First-principles data

At the DFT (r2SCAN) level, the (N_{O} + Hᵢ) complex in α-quartz SiO₂ (total spin moment of 1 μB in the -1 charge state and 0 μB in the -2 charge state, with a metastable structure in the -2 charge state) (remark: one charge is never the lowest (negative U); the pair isn't bound at some charges; one vibration describes it poorly; such values missed their lab check) shows a Huang–Rhys factor in charge state -1, starting from the geometry of charge state -2 of 20, an effective vibrational energy ħΩ of the charge -1 state along the -1/-2 configuration coordinate of 107 meV, an effective vibrational energy ħΩ of the charge -2 state along the -1/-2 configuration coordinate of 59 meV and a full width at half maximum of the emission band at 0 K for hole capture at charge -2 of 0.60 eV.
According to DFT (r2SCAN), the point defect W_{Al} in sapphire (Al₂O₃) (total magnetic moment 1 μB for q = -2 and 0 μB for q = -3) (remark: one charge is never the lowest (negative U); one vibration describes it poorly; a lower state was found; such values missed their lab check) has a Huang–Rhys factor in charge state -2, starting from the geometry of charge state -3 of 39, an effective vibrational energy ħΩ of the charge -2 state along the -2/-3 configuration coordinate of 36 meV, a Huang–Rhys factor in charge state -3, starting from the geometry of charge state -2 of 35, an effective vibrational energy ħΩ of the charge -3 state along the -2/-3 configuration coordinate of 37 meV and a full width at half maximum of the emission band at 0 K for hole capture at charge -3 of 0.57 eV.